Calculated properties

r2SCAN-D4/SMD//B3LYP-D4 with 12 explicit outer waters gives the aqueous half-reaction [Cu(OH)(H2O)5]⁺ + H⁺ + e⁻ ⇌ [Cu(H2O)4]⁺ + 2 H2O (remark: the method's mean absolute error on like measurements is 0.30 V) a standard reduction potential vs SHE of 0.18 V. LC-ωPBE-D3(BJ)/SMD//B3LYP-D4 with no outer waters predicts that the aqueous half-reaction [RuF3(OH)(H2O)2] + H⁺ + e⁻ ⇌ [RuF3(H2O)3] (remark: the same calculation in ωB97M-V/SMD missed its lab check; the method's mean absolute error on like measurements is 0.44 V) has a standard reduction potential vs SHE of 0.83 V. r2SCAN-D4/SMD//B3LYP-D4 with no outer waters and a literature proton hydration energy gives the aqueous half-reaction [NiCl3(H2O)3] + e⁻ ⇌ [NiCl3(H2O)3]⁻ (remark: the same calculation in ωB97M-V/SMD missed its lab check; the method's mean absolute error on like measurements is 0.26 V; spin-contaminated) a standard reduction potential vs SHE of 1.40 V. r2SCAN-D4/SMD//B3LYP-D4 with no outer waters and a literature proton hydration energy gives the aqueous half-reaction [WO3(OH)]⁻ + 2 H2O + e⁻ ⇌ [WO(OH)5]²⁻ (remark: the same calculation in ωB97M-V/SMD missed its lab check; the method's mean absolute error on like measurements is 0.26 V) a standard reduction potential vs SHE of -2.04 V. ωB97M-V/SMD//B3LYP-D4 with no outer waters gives the aqueous half-reaction [Ti(OH)4(H2O)2] + H⁺ + e⁻ ⇌ [Ti(OH)3(H2O)3] (remark: this method missed its lab check; the method's mean absolute error on like measurements is 0.49 V) a standard reduction potential vs SHE of -0.33 V. ωB97M-V/C-PCM//B3LYP-D4 with no outer waters predicts that the aqueous half-reaction [MoF3(OH)2(H2O)]⁻ + H⁺ + e⁻ ⇌ [MoF3(OH)(H2O)2]⁻ (remark: the same calculation in ωB97M-V/SMD missed its lab check) has a standard reduction potential vs SHE of -0.47 V. ωB97M-V/SMD//B3LYP-D4 with 12 explicit outer waters predicts that the electrode reaction [VOF₂(H₂O)₃]⁺ + H⁺ + e⁻ ⇄ [VF₂(OH)(H₂O)₃]⁺ in aqueous media (remark: the method's mean absolute error on like measurements is 0.19 V) has a standard reduction potential vs SHE of 1.09 V. r2SCAN-D4/SMD//B3LYP-D4 with no outer waters predicts that the aqueous half-reaction [MoO2F3(OH)]²⁻ + H⁺ + e⁻ ⇌ [MoOF3(OH)2]²⁻ (remark: the same calculation in ωB97M-V/SMD missed its lab check; the method's mean absolute error on like measurements is 0.26 V) has a standard reduction potential vs SHE of -0.23 V. LC-ωPBE-D3(BJ)/SMD//B3LYP-D4 with no outer waters and a literature proton hydration energy gives the aqueous half-reaction [MoO2Cl2(H2O)2] + e⁻ ⇌ [MoOCl2(OH)2(H2O)]⁻ (remark: the same calculation in ωB97M-V/SMD missed its lab check; the method's mean absolute error on like measurements is 0.44 V) a standard reduction potential vs SHE of 0.51 V. LC-ωPBE-D3(BJ)/SMD//B3LYP-D4 with no outer waters and a literature proton hydration energy gives the aqueous half-reaction [Co(C4H4O6)(H2O)4]⁺ + e⁻ ⇌ [Co(C4H4O6)(H2O)3] + H2O (ligand, in any protonation state: L-tartrate) (remark: the same calculation in ωB97M-V/SMD missed its lab check; the method's mean absolute error on like measurements is 0.44 V) a standard reduction potential vs SHE of 1.75 V. LC-ωPBE-D3(BJ)/SMD//B3LYP-D4 with no outer waters gives the aqueous half-reaction [RuO4(OH)]⁻ + H⁺ + e⁻ ⇌ [RuO4]⁻ + H2O (remark: the same calculation in ωB97M-V/SMD missed its lab check; the method's mean absolute error on like measurements is 0.44 V) a standard reduction potential vs SHE of 2.88 V. ωB97M-V/SMD//B3LYP-D4 with 12 explicit outer waters gives the aqueous half-reaction [VOF2(OH)(H2O)2] + H⁺ + e⁻ ⇌ [VOF2(H2O)3] (remark: the method's mean absolute error on like measurements is 0.19 V; a species may have a lower form) a standard reduction potential vs SHE of 1.40 V. LC-ωPBE-D3(BJ)/SMD//B3LYP-D4 with no outer waters predicts that the aqueous half-reaction [Au(OH)2(H2O)2]⁺ + 2 H⁺ + 2 e⁻ ⇌ [Au(H2O)2]⁺ + 2 H2O (remark: the same calculation in ωB97M-V/SMD missed its lab check; the method's mean absolute error on like measurements is 0.44 V) has a standard reduction potential vs SHE of 1.45 V. DLPNO-CCSD(T)/CBS//B3LYP-D4 plus ωB97M-V/SMD solvation with no outer waters and a literature proton hydration energy predicts that the aqueous half-reaction [Au(OH)(H2O)3]²⁺ + 2 e⁻ ⇌ [Au(OH)(H2O)] + 2 H2O (remark: the same calculation in ωB97M-V/SMD missed its lab check; the method's mean absolute error on like measurements is 0.29 V) has a standard reduction potential vs SHE of 1.74 V. LC-ωPBE-D3(BJ)/SMD//B3LYP-D4 with no outer waters and a literature proton hydration energy gives the aqueous half-reaction [Co(C3H4N2)(H2O)5]³⁺ + e⁻ ⇌ [Co(C3H4N2)(H2O)5]²⁺ (ligand, in any protonation state: imidazole) (remark: the same calculation in ωB97M-V/SMD missed its lab check; the method's mean absolute error on like measurements is 0.44 V; a ligand is largely a radical, so the oxidation state is only formal; a species may have a lower form) a standard reduction potential vs SHE of 2.18 V. PBE0-D3(BJ)/SMD//B3LYP-D4 with no outer waters and a literature proton hydration energy gives the aqueous half-reaction [Co(C2H3O2)(H2O)5]²⁺ + e⁻ ⇌ [Co(C2H3O2)(H2O)5]⁺ (ligand, in any protonation state: acetate) (remark: the same calculation in ωB97M-V/SMD missed its lab check; the method's mean absolute error on like measurements is 0.38 V) a standard reduction potential vs SHE of 2.30 V.